{"compound": "initially bare β-Si3N4(10-10), then modified (added HF: 6.8 per nm²)", "system": "recoil ejection of NH3 from the surface, 0 K, 1.32 nm² cell, one trajectory, 0.4899 eV kick of NH₃ as one unit along the outward surface normal, not covalently bound, N 0.69 Å beneath the topmost atom", "method": "r2SCAN molecular dynamics", "remark": "may be off, as the trajectory didn't conserve energy well", "greatest force pulling the NH3 back [eV/Å]": 0.25, "rise of the NH3 at the greatest force [Å]": 0.64, "angle of its flight from the normal (as the NH3 comes clear) [degrees]": 1, "kinetic energy of its lateral motion (as the NH3 comes clear) [eV]": 0.00, "kinetic energy of its rotation and vibration (as the NH3 comes clear) [eV]": 0.00, "kinetic energy of the slab (as the NH3 comes clear) [eV]": 0.00}